* monoclinic O₂Zr, pair made of tantalum at the zirconium position and scandium at the zirconium position, charge 0, atom: Ta with 7 O at 1.94 to 2.24 Å, part of the defect: DFT (r2SCAN) Ta Bader charge q (ground state) 2.93 e
* bare θ-TaN(0001), ending in Ta, surface Ta atom (bonded to 3 N, and to Cl of the adsorbate; level with the adsorbate-free surface's top heavy atom; one of 5 alike) beside reacted HfCl4 (split into Cl2Hf (on Ta) and 2 × Cl (on Ta)), coverage 1.12 × 10¹⁴ cm⁻²: r2SCAN on r2SCAN+rVV10 geometries (remark: the surface is metastable, as it has a lower form; other products may be lower) ground-state QTAIM charge of Ta 0.94 e, Bader charge of Ta with the core hole (hole charge included) 0.30 e, range (max − min) of Ta 4f7/2 shifts over like atoms in the initial-state approximation 0.20 eV
* cubic AlSc (No. 221), tantalum at the scandium position: DFT (r2SCAN) Bader charge on Ta -0.59 e, μ(Ta) 0 Bohr magnetons, trace of the relaxation volume tensor -7.5 Å³, d_min(Ta-Al) 2.85 Å, d_min(Ta-Sc) 3.34 Å
* pristine Ir(111), Ta atom (in C8H24N4Ta; bonded to 4 N, and to 2 Ir of the surface) of the adsorbed product of the step Ta(NMe2)5 → Ta(NMe2)4* + NMe2*, coverage 0.98 × 10¹⁴ cm⁻²: r2SCAN on r2SCAN+rVV10 geometries (remark: the product may have lower forms) ground-state QTAIM charge of Ta 2.31 e, Bader charge of Ta with the core hole (hole charge included) 1.84 e, increase in the adsorbate's Bader electron population with the core hole (an overestimate of the charge transfer) 1.15